Simulation summary

Mg(0001) (P6_3/mmc) deposited on Zr2Si(211) (I4/mcm), lattice match 4
functional: r²SCAN+rVV10
ideal work of separation (W_sep): 2.09 J/m²
shortest nearest-neighbor distance across the interface: 2.61 angstrom
Φ(Mg) − Φ(Zr2Si): -0.185 eV

NiSi2/Ge(111)
functional: r²SCAN
interface energy E_int: 0.355 J/m²

GeO2(110) (P4_2/mnm) deposited on CuInSe2(101) (I-42d)
functional: r²SCAN+rVV10
ideal work of separation (W_sep): 0.839 J/m²
shortest nearest-neighbor distance across the interface: 2.26 angstrom
dipole potential step across the interface: 0.629 eV

Rb2PtS2(001) (Immm) deposited on La2O3(01-11) (P-3m1), lattice match 3
functional: r²SCAN+rVV10
ideal work of separation (W_sep): 0.354 J/m²
shortest nearest-neighbor distance across the interface: 2.62 angstrom
dipole potential step across the interface: -1.02 eV

P6/mmm LaZn5(10-10) on R-3 CaSnO3(10-14), fit 2
functional: r²SCAN+rVV10 with HSE06 band edges
remark: this method failed a lab check: a barrier's change between two metals on one substrate
barrier height ΦBn: 0.123 eV
barrier height ΦBp: 4.68 eV

CdTe(110) (F-43m) on top of Mg2Si(110) (Fm-3m)
functional: r²SCAN+rVV10 with HSE06 band edges
barrier height for holes going from CdTe to Mg2Si: -0.860 eV
barrier height for electrons going from Mg2Si to CdTe: -0.107 eV

Fm-3m TaN(100) on Fm-3m ScN(100)
functional: r²SCAN+rVV10 with HSE06 band edges
remark: this method failed a lab check: a barrier's change between two metals on one substrate
barrier height ΦBn: -0.209 eV
barrier height ΦBp: 1.13 eV

NiAl/Si(100)
functional: r²SCAN with HSE06 band edges
remark: this method failed a lab check: a barrier's change between two nitrides or other such compounds on Si or Ge
barrier height ΦBn: 0.475 eV
barrier height ΦBp: 0.644 eV

GaS on HgI2
functional: HSE06 with r²SCAN's spin-orbit shift
calculated energy gap of HgI2: 2.56 eV
calculated energy gap of GaS: 3.30 eV

Al(111) (Fm-3m) deposited on SnWO4(010) (Pnna)
functional: r²SCAN+rVV10
remark: this method failed a lab check: work of separation
ideal work of separation (W_sep): 0.369 J/m²

HfO2(100) (Pca2_1) deposited on Ta2O5(111) (C2/c), lattice match 2
functional: r²SCAN+rVV10
ideal work of separation (W_sep): 1.97 J/m²
shortest nearest-neighbor distance across the interface: 2.04 angstrom
dipole potential step across the interface: -0.704 eV

P-3m1 CaCd2As2(10-11) on Fm-3m PbS(100), fit 3
functional: r²SCAN+rVV10
ideal work of separation (W_sep): 0.640 J/m²
shortest nearest-neighbor distance across the interface: 2.66 angstrom
dipole potential step across the interface: 0.119 eV

ZnTe(110) (F-43m) on top of Y2O3(110) (Ia-3)
functional: r²SCAN+rVV10 with HSE06 band edges
barrier height for holes going from ZnTe to Y2O3: 2.37 eV
barrier height for electrons going from Y2O3 to ZnTe: -1.27 eV

SnO on HfS2
functional: HSE06 with r²SCAN's spin-orbit shift
calculated energy gap of HfS2: 2.01 eV
calculated energy gap of SnO: 3.96 eV

MoTe2(0001) (P6_3/mmc) on top of Ba2ZrO4(001) (I4/mmm)
functional: r²SCAN+rVV10 with HSE06 band edges
barrier height for holes going from MoTe2 to Ba2ZrO4: 0.398 eV
barrier height for electrons going from Ba2ZrO4 to MoTe2: -3.00 eV

Sb2Te2Se(0001) (R-3m) on top of LaAlO3(110) (Pm-3m)
functional: r²SCAN+rVV10 with HSE06 band edges
barrier height for holes going from Sb2Te2Se to LaAlO3: 2.38 eV
barrier height for electrons going from LaAlO3 to Sb2Te2Se: -2.28 eV